DFT results

HSE06 on r2SCAN geometries predicts that an O atom (bonded to 4 In; 3.13 Å from the defect) at an O vacancy holding one H (charge +1; as H on metal; the missing O was bonded to 3 In; nearest metals In at 1.7 Å, In at 2.0 Å, In at 3.3 Å, Zn at 3.5 Å and In at 3.6 Å) in non-crystalline In-Zn oxide of metal composition In:Zn = 2:1 (remark: such values missed their lab check; a learned potential made the glass; includes a lasting rearrangement of the glass) has a C_Q(¹⁷O) of 2.46 MHz.

DFT (r2SCAN) gives an O atom (bonded to 2 Ga and 1 Zn; 3.21 Å from the defect) at an O vacancy (charge 0; the missing O was bonded to 2 Ga and 1 Zn; nearest metals Ga at 1.4 Å, Ga at 1.6 Å, Zn at 2.4 Å, Ga at 3.1 Å and Ga at 3.3 Å) in non-crystalline Ga-Zn oxide of metal composition Ga:Zn = 2:1 (remark: such values missed their lab check; a learned potential made the glass) a C_Q(¹⁷O) of 4.08 MHz and an asymmetry parameter η of the electric field gradient tensor of 0.80.